Calculated properties

HSE06 on r2SCAN+rVV10 geometries gives 180° domain wall on (100) in ferroelectric orthorhombic Pca2_1 HfO2 with Si substituted for Hf at the wall (with the tetragonal pattern reversed and the polar layers in register, charge 0, defect at (0, 0, 0) of the non-polar parent's cell, one defect per 51 Å² of wall, wall moving with oxygen crossing the cation plane) (remark: not checked against measurements) a barrier to domain-wall motion in the defect-free reference, same wall area of 0.097 eV.